Simulation summary

Mg3Pd4Au (space group Pmmm) by Meep, on r²SCAN => wire-grid extinction ratio at 365 nm 19.2 dB, wire-grid transmittance at 365 nm 63 %
orthorhombic perovskite CrO₃Sc, temperature: 300 by Boltzmann equation in the hybrid HSE06 (remark: without scattering by spins) => mean lattice thermal conductivity at 300 K by the Boltzmann equation in HSE06 5.64 W/(m K), lattice thermal conductivity in its worst direction at 300 K by the Boltzmann equation in HSE06 4.97 W/(m K), ratio of the best direction's lattice thermal conductivity to the worst's at 300 K by the Boltzmann equation in HSE06 1.33